Simulation summary

PET-OMAD-S (machine-learned potential) run on hexagonal TaNbP2 (space group P-6m2) finished: stiffness matrix element C44 = 179.6 GPa
GGA-PBE run on cubic Hf3N4 (hafnium(IV) nitride) (space group I-43d) finished: density = 9.015 g/cc, avg. NN distance rNN = 2.059 Å, length of lattice vector a = 7.582 Å, mean bond length between the Hf site and its 4 nearest neighbours = 2.059 Å; vs lab value: Hf3N4 (cubic (c-Hf3N4), I-43d): density = 13.06 g/cm³
GGA-PBE run on hexagonal InN (indium nitride) (space group P-6m2) finished: DOS within ~0.2 eV of EF = 0.182 states/eV per atom, mean Fermi speed = 4.029 10⁵ m/s, relative energy vs. the wurtzite polymorph = 573.0 meV per atom
GGA-PBEsol run on tetragonal RuNiCuAl (space group P4mm), -1% strain applied along the [001] axis (remark: doubtful) finished: uniaxial stress (tension positive) = -1.040 GPa
GFN1-xTB (tight binding) run on rhombohedral SnSi5N8 (space group R-3m) finished: harmonic mean of the directional hole effective masses = 0.738 m_0, modulus of rigidity (Hill average) = 173.6 GPa, aggregate Young's modulus Y (VRH) = 416.0 GPa, stiffness matrix element C11 = 449.7 GPa, stiffness matrix element C12 = 100.0 GPa
GGA-PBEsol run on rutile hafnium oxide, under uniaxial strain of +3.6% in the [100] direction, other dimensions fixed finished: E_strained − E_unstrained = 13.08 meV per atom, uniaxial stress (tension positive) = 9.661 GPa
GGA-PBE run on monoclinic HfSn2GeO8 (space group Pm) finished: harmonic mean of the directional hole effective masses = 2.428 m_0
GLLB-SC run on α-cristobalite SiO2 (space group P41212) finished: theoretical band gap = 9.76 eV; vs lab value: SiO2 (quartz, P3121): band gap = 9.0 eV (approximate)
GGA-PBE run on orthorhombic Er10CoGa5 (space group Fmm2) finished: formation enthalpy = -0.44 eV atom⁻¹
PBE+D3(BJ) run on trigonal HfSnS4 (space group P-3m1) finished: modulus of rigidity (Hill average) = 25.51 GPa, aggregate Young's modulus Y (VRH) = 62.53 GPa, stiffness matrix element C11 = 137.2 GPa, stiffness matrix element C12 = 30.24 GPa, stiffness matrix element C13 = 10.24 GPa
SCAN run on hexagonal RuTiCN (space group P6_3mc), pressurized to 6 GPa finished: theoretical band gap = 0.00 eV
GGA-PBE run on TiWO5 (space group Pmn21), +2.4% biaxial strain in the (001) plane finished: mean atomic volume = 13.9 A^3/atom
LAK run on ZrTiSi2 (space group Pmmm) finished: DOS within ~0.2 eV of EF = 0.444 states/eV per atom, mean Fermi speed = 5.080 10⁵ m/s
SCAN run on Mo6AlSi (space group Pm-3) finished: DOS within ~0.2 eV of EF = 0.492 states/eV per atom
GGA-PBEsol run on InSrH3 (space group Pm-3m), on the lattice of LiSrH3 finished: DOS within ~0.2 eV of EF = 0.441 states/eV per atom
GFN1-xTB (tight binding) run on trigonal Ti4SSe7 (space group P3m1), lattice parameters set to Mo4SSe7 values (remark: doubtful: it relaxed to a cell whose proportions differ from the given one's by over 8%) finished: DOS within ~0.4 eV of EF = 1.111 states/eV per atom
GGA-PBEsol run on Gd2AuSn4 (space group P-4m2), -1.2% uniaxial strain along [100] finished: magnetic moment per atom = 2.00 μB/atom
MS2 run on trigonal HfSSe (space group P3m1), biaxially strained by +1% in the (0001) plane finished: theoretical band gap = 0.86 eV
PW91 run on shandite-type Rh3Pb2Se2 (remark: doubtful: it includes the strain energy of another functional's geometry) finished: formation enthalpy = -0.32 eV atom⁻¹
GGA-PBEsol run on hexagonal TaMoSe4 (space group P-6m2), -0.8% strain applied along the [11-20] axis finished: DOS within ~0.2 eV of EF = 0.423 states/eV per atom
HSE06@PBE run on anhydrite (CaSO4) (space group Cmcm) finished: theoretical direct band gap = 8.621 eV
LDA run on tetragonal Gd2CuO4 (gadolinium cuprate) (space group I4/mmm) finished: magnetic moment per atom = 2.00 μB/atom
GGA-PBE run on orthorhombic TiNbO4 (space group Cmmm) finished: DOS within ~0.2 eV of EF = 0.614 states/eV per atom
PBE+U run on monoclinic Cs2Ag2CrO4 (space group C2/m) finished: mean atomic volume = 19.8 A^3/atom
PBE+D3(BJ) run on orthorhombic In2GaSb2As (space group Imm2) finished: theoretical band gap = 0.00 eV
GGA-PBEsol run on rhombohedral Cd5S4Te (space group R3m), -0.75% strain applied along the [0001] axis finished: E_strained − E_unstrained = 0.361 meV per atom, uniaxial stress (tension positive) = -0.483 GPa
GGA-PBEsol run on trigonal Sr3Hf2SnO9 (space group P-3m1), biaxially strained by -0.8% in the (0001) plane finished: mean atomic volume = 13.5 A^3/atom
GGA-PBEsol run on tetragonal Sr2BiNbO6 (space group I4/m) finished: theoretical band gap = 2.13 eV
GFN1-xTB (tight binding) run on trigonal Co2NiSi6 (space group P-3m1), biaxially strained by -0.5% in the (0001) plane finished: E_strained − E_unstrained = 0.396 meV per atom, mean biaxial stress (tension positive) = -1.137 GPa
r²SCAN run on LiPbCr2F9 (space group C2/c) finished: highest spin moment of any atom = 2.860 μB
GGA-PBEsol run on rhombohedral Co4GeSi3 (space group R3), pressurized to 3 GPa finished: mean atomic volume = 10.8 A^3/atom
GGA-PBEsol run on EuAu2Sn (space group Fm-3m), -1.2% biaxial strain in the (110) plane finished: magnetic moment per atom = 1.70 μB/atom